| formula | symmetry | theory | result |
|---|---|---|---|
| V4Rh5Cu | No. 123 | r2SCAN | NN V–Rh separation 2.56 angstrom; NN Rh–Cu separation 2.64 angstrom |
| ZrAuSn2 | No. 123 | r2SCAN | 5p-projected electron count per Sn site in the occupied bands 2.7; normalized first moment of the occupied Sn 5p projected density of states about EF -3.81 eV |
| CdMn2SnO6 | No. 146 | HSE06 | theoretical energy band gap 1.61 eV |
| 1T-NbSe2 | P-3m1 | r2SCAN+rVV10 | ⟨V_Bader⟩(Nb) 13.4 Å³; ⟨V_Bader⟩(Se) 26.3 Å³ |
| LiZnPdF6 | P42nm | r2SCAN | formation energy -2.22 eV/atom |
| SrMg4Ir2 | No. 136 | r2SCAN | formation energy -0.29 eV/atom |
| Y6Pt2S | No. 14 | r2SCAN | ⟨V_Bader⟩(Y) 21.4 Å³; ⟨V_Bader⟩(Pt) 41.5 Å³; ⟨V_Bader⟩(S) 26.0 Å³ |
| TiCuGe | No. 62 | r2SCAN | formation energy -0.46 eV/atom |
| Mg3MnO2(BO3)2 | No. 12 | r2SCAN+U shifted to the HSE06 gap | n(589 nm) at 42° from the a axis 2.03; refractive index along the b axis at 589 nm 2.12; refractive index (589 nm, 43° from c) 2.22 |
| RbKPdCl4 | No. 47 | r2SCAN+rVV10 shifted to the HSE06 gap | refractive index na at 589 nm 1.60; refractive index along the b axis at 589 nm 1.83; n (E ∥ c, λ = 589 nm) 1.81 |
| Cs2HgMoCl6 | R-3m | r2SCAN+U+rVV10 | atomic volume 30.8 Å³ per atom |
| Ca6GaN5 | No. 193 | r2SCAN | average Bader charge of Ca 1.42 e; average Bader charge of Ga 1.16 e; average Bader charge of N -1.94 e |
| ScMgAg2 | No. 225 | r2SCAN | 3d-projected electron count per Sc site in the occupied bands 2.0; normalized first moment of the occupied Sc 3d projected density of states about EF -1.69 eV; 4d-projected electron count per Ag site in the occupied bands 9.8; normalized first moment of the occupied Ag 4d projected density of states about EF -5.29 eV |
| Mg2VRh3 | No. 65 | r2SCAN | ε″ (interband, 3 eV) 23; ε″ (interband, 5 eV) 6.8 |
| NbNiAu | No. 12 | r2SCAN | unscreened plasma frequency 4.67 eV; Fermi velocity vF (rms) 4.78 ×10⁵ m/s; bulk resistivity × electron mean free path 11.2 ×10⁻¹⁶ Ω m²; min. plasma freq. 3.30 eV; ħω_p (max) 6.27 eV; best-axis ρλ 6.40 ×10⁻¹⁶ Ω m² |
| La6RuPdPt2 | No. 146 | r2SCAN | 5d-projected electron count per La site in the occupied bands 2.0; normalized first moment of the occupied La 5d projected density of states about EF -2.06 eV; 4f-projected electron count per La site in the occupied bands 0.2; normalized first moment of the occupied La 4f projected density of states about EF -2.17 eV; 4d-projected electron count per Ru site in the occupied bands 7.4; normalized first moment of the occupied Ru 4d projected density of states about EF -2.00 eV |
| Sc4Pt2Al | No. 166 | r2SCAN | ε1 at 633 nm 0.95; imaginary dielectric function ε2(633 nm) 14 |
| TiTa2Sb | P42/mmc | r2SCAN | average Bader charge of Ti 0.89 e; average Bader charge of Ta 0.19 e; average Bader charge of Sb -1.26 e |
| pyrite-type rhodium(IV) oxide | - | r2SCAN | ε1 at 633 nm 4.7; imaginary dielectric function ε2(633 nm) 6.0 |
| NaAgNpSe3 | No. 63 | r2SCAN+rVV10 | conduction-band effective mass along a 2.4 mₑ; me* along c 2.4 mₑ; conduction-band effective mass along b 7.0 mₑ |
| YAu2Ge | No. 63 | r2SCAN | unscreened plasma frequency 3.71 eV; Fermi velocity vF (rms) 5.27 ×10⁵ m/s; bulk resistivity × electron mean free path 20.5 ×10⁻¹⁶ Ω m²; min. plasma freq. 2.89 eV; ħω_p (max) 4.81 eV; best-axis ρλ 13.2 ×10⁻¹⁶ Ω m² |
| Ba5Sn2 | No. 15 | r2SCAN | C44 11.9 GPa; C55 11.2 GPa; C66 9.8 GPa; C15 3.9 GPa; C25 1.5 GPa; C35 6.3 GPa |
| LaGaSe3 | C2/m | r2SCAN+rVV10 | hole effective mass along [010] 0.51 mₑ; hole effective mass at 29° from [101] 0.97 mₑ; hole effective mass at 23° from [10−1] 1.3 mₑ |
| GeOSe | No. 9 | r2SCAN | 4p-projected electron count per Se site in the occupied bands 4.3; barycentre of the filled part of the Se 4p band referenced to the valence band edge Ev -2.11 eV |